Computed values

formula; case; method; remark; result
Mo(CO)3/Mo(111) adsorption system; -; optB88-vdW//rev-vdW-DF2; the same calculation in rev-vdW-DF2 missed its lab check; formation energy w.r.t. Mo(s) + CH4(g) + H2O(g) + H2(g) 2.37 eV
BH2 adsorbed on Rh(111) precovered with 23.8 B per nm²; 1.01 nm² cell; optB88-vdW//rev-vdW-DF2; "the same calculation in rev-vdW-DF2 missed its lab check on clean surfaces; the surface itself rearranges; the layer rearranges into a lower form than its reference; an adsorbed state may be short-lived; the layer has a lower arrangement that the search missed"; "E_form using BH3 gas and H2 gas as references -1.24 eV; ΔΔE_ads vs. clean surface (positive = weaker binding) 0.87 eV"
CCCHCHC(C)CC/Ru(10-15) adsorption system; -; optB88-vdW//rev-vdW-DF2; the same calculation in rev-vdW-DF2 missed its lab check; E_form using CH4 gas and H2 gas as references 8.68 eV
interstitial H in amorphous InGaZnO4 (cooled at 270 K/ps); mean over sites, Fermi level at the conduction band minimum, against ½H2; HSE06; "a learned potential made the glass; not checked against measurements"; "formation energy of the defect in the +1 charge state -0.69 eV; formation energy E_form at net charge -1, using only hydride-type structures at net charge -1 0.89 eV"